Computed values

F in an interstitial position in trigonal Zr$_{3}$C$_{2}$N (No. 164) was studied in r²SCAN, where its interstitial fluorine binding energy equals 0.74 eV, its relaxation volume Ω$_{rel}$ of an interstitial fluorine atom equals 11.4 Å^3 and its net spin moment change of the simulation cell after inserting one fluorine atom equals 0.00 μ_B. Within r²SCAN, F in an interstitial position in triclinic Pt$_{13}$B$_{2}$ (No. 2) (remark: with the framework broken) is found to have an interstitial fluorine binding energy of -0.54 eV. Within r2SCAN+rVV10, interstitial F in MgCd2Se2S (Cmc21) (remark: may include the filling of a band) is found to have an interstitial fluorine binding energy of 1.94 eV. F in an interstitial position in hexagonal ordered Hf$_{0.75}$Zr$_{0.25}$N (No. 194) was studied in SCAN, where its interstitial fluorine binding energy equals 1.44 eV, its relaxation volume Ω$_{rel}$ of an interstitial fluorine atom equals 10.1 Å^3 and its net spin moment change of the simulation cell after inserting one fluorine atom equals 0.00 μ_B. Within r²SCAN, F in an interstitial position in orthorhombic MnNi$_{5}$ (No. 65) is found to have an interstitial fluorine binding energy of -0.65 eV, a relaxation volume Ω$_{rel}$ of an interstitial fluorine atom of 15.8 Å^3 and a net spin moment change of the simulation cell after inserting one fluorine atom of 1.3 μ_B.